compound & space group & method & remark & ΔE$_f$ [eV/atom] & experimental value \\
\hline
ordered Ga$_{0.6}$Al$_{0.4}$Sb & R3m & PBE & doubtful: it includes the strain energy of another functional's geometry & -0.15 & - \\
Ge2 S5 Sb1 Sc1 & P3m1 & rev-vdW-DF2 & - & -0.81 & - \\
Ge1 Ni1 Pd1 Si1 & P2$_1$/m & SevenNet-0 (machine-learned potential) & - & -0.46 & - \\
ordered Ta$_{0.5}$Nb$_{0.5}$C & C2/m & PET-OMAD-S (machine-learned potential) & - & -0.66 & - \\
Cs2 F6 Pd1 & Fm$\bar{3}$m & LDA & doubtful: it includes the strain energy of another functional's geometry & -2.34 & - \\
Al1 Ga1 In4 N6 & Cm & PBEsol+D3(BJ) & doubtful: it includes the strain energy of another functional's geometry & -0.38 & - \\
Ge2 Ir2 Pd1 Pt1 Si2 & Pm & PW91 & - & -0.48 & - \\
ordered PbTe$_{0.5}$Se$_{0.5}$ & Cm & PBE & - & -0.43 & - \\
Ba1 Ga8 Sc1 & C2/m & MACE-MPA-0 (machine-learned potential) & - & -0.34 & - \\
P2 S3 Y4 & P$\bar{6}$m2 & LDA & - & -1.70 & - \\
Ag1 Cu2 Se4 Ta1 & P$\bar{4}$2m & PET-OMat-S (machine-learned potential) & - & -0.50 & - \\
KAgCu6O4 & R-3m & MACE-MPA-0 (machine-learned potential) & doubtful: it relaxed to a cell whose proportions differ from the given one's by over 8% & -0.54 & - \\
reidite (zirconium silicate) & I4$_1$/a & r2SCAN+rVV10 & - & -3.43 & ZrSiO4 (phase not stated): formation enthalpy = -2034.7 kJ/mol, or -3.5147 eV/atom (298 K) \\
As3 Cd4 Rb1 & P4/mmm & MACE-MPA-0 (machine-learned potential) & - & -0.24 & - \\
O6 Pb2 Sn1 Ti1 & Amm2 & PBE & - & -1.85 & - \\
In1 S3 Sc1 & P6$_3$/mmc & rev-vdW-DF2 & doubtful: it includes the strain energy of another functional's geometry & -1.28 & - \\
B4 Nb1 Ti1 & Immm & SevenNet-0 (machine-learned potential) & - & -0.94 & - \\
ullmannite-type NiSbSe & - & PBE & doubtful: it includes the strain energy of another functional's geometry & -0.29 & - \\
ordered Al$_{0.125}$In$_{0.875}$P$_{0.375}$As$_{0.25}$Sb$_{0.375}$ & Pm & vdW-DF-C09 & doubtful: it includes the strain energy of another functional's geometry & -0.13 & - \\
stishovite (silica) & - & rVV10 & doubtful: it includes the strain energy of another functional's geometry & -2.73 & formation enthalpy = -874.4 kJ/mol (stishovite, 298 K) \\
As1 Ga4 In2 P5 & Pm & r2SCAN & doubtful: it includes the strain energy of another functional's geometry & -0.43 & - \\
Cd1 S3 Zn2 & I$\bar{4}$m2 & PET-MAD-S 1.6+D3(BJ) (machine-learned potential) & - & -0.98 & - \\
ordered Sc$_{0.6}$Al$_{0.2}$In$_{0.2}$N & Imm2 & PBE & doubtful: it includes the strain energy of another functional's geometry & -1.29 & - \\
Mg3La3TlGa2 & P-6 & PET-OMat-S (machine-learned potential) & - & -0.44 & - \\